Simulation summary

Hf3Mn2Ga [P4/mmm] was studied in DFT-r2SCAN, where its Fermi-level DOS including spin-orbit effects equals 0.48 per eV per atom.
C12H16CoN2O8 [Imm2] was studied in r²SCAN+rVV10 shifted to the HSE06 gap, where its refractive index along the a axis at 589 nm equals 1.71, its index of refraction along b at a wavelength of 589 nm equals 1.64 and its c-axis refractive index at 589 nm equals 1.87.
C8H10Cu2F4N4O2 [P2_1/c, #14] was studied in r²SCAN+rVV10 shifted to the HSE06 gap, where its long-wavelength refractive index equals 1.72, its high-frequency relative permittivity equals 2.95, its refractive index at 589 nm equals 1.75, its optical anisotropy Δn in the long-wavelength limit equals 0.258, its Δn at 589 nm equals 0.282 and its Abbe's number equals 26.
Tl3(HSeO4)(SeO4) [Cm] was studied in DFT-r2SCAN, where its n(Tl 6s) per atom summed over filled states equals 1.9, its thallium 6s band centre (filled states only, valence band top at zero) equals -2.23 eV, its n(Tl 6p) per atom summed over filled states equals 0.5, its thallium 6p band centre (filled states only, valence band top at zero) equals -3.07 eV, its n(H 1s) per atom summed over filled states equals 0.4 and its hydrogen 1s band centre (filled states only, valence band top at zero) equals -7.40 eV.